Calculated properties

compound  space group  case  method  remark  result
CaScAu4  P4/mmm  Pt substituting for Au (next to 5 Au, 4 Ca and 1 Sc), 1 in 16  r²SCAN  -  lattice constant a 3.620 Å; unit cell dimension c 8.968 Å; average bond length at the dopant site (10 nearest neighbors) 2.985 Å; relative change in volume per atom -0.463 %
NaAlP2S6  No. 43  Na_i^0, supercell size: 40 atoms, reference: pure elements  r2SCAN+D4  -  formation energy -0.29 eV
ZnSnPSb  No. 9  -  r2SCAN+SOC  doubtful: it includes the strain energy of another functional's geometry  enthalpy of formation -0.16 eV atom⁻¹
BaAgBi  No. 187  (11-20) facet, film 4.9 angstroms in thickness  vdW-DF2  -  ionisation energy 3.56 eV
Ta2VFe  No. 123  (110) facet, film 6.5 angstroms in thickness  r²SCAN  doubtful  work function Φ 4.64 eV
LaCoGeN  No. 129  -  PBEsol  -  cell volume per atom 15.5 Å3/atom
WCoPt2  No. 139  (100) facet, film 7.5 angstroms in thickness  LDA  doubtful: it includes the strain energy of another functional's geometry  γ_surf 3.41 J/m^2
Pb4SnS3Se2  No. 44  Sn_S^0 (site 3 of 3), 30 atoms/cell  PBEsol  -  computed energy gap between occupied and unoccupied states 0.000 eV
La3CuSiS7  No. 173  Ga_Si, 1/4 substitution  r²SCAN  -  lattice constant a 10.33 Å; unit cell dimension c 5.888 Å; average bond length at the dopant site (4 nearest neighbors) 2.267 Å; relative change in volume per atom 0.144 %
ScPt7  Fm-3m  neutral Sc-on-Pt antisite (next to 12 Pt), 32-atom cell  LDA  -  DOS within ~0.4 eV of EF 0.953 states/eV per atom
Y4PtCu3  No. 25  -  MACE-MPA-0 (machine-learned potential)  -  bulk elastic modulus 67 GPa
Mo3S2Se4  No. 8  -  r2SCAN+D3(BJ)  -  mean interlayer d-spacing 6.384 Å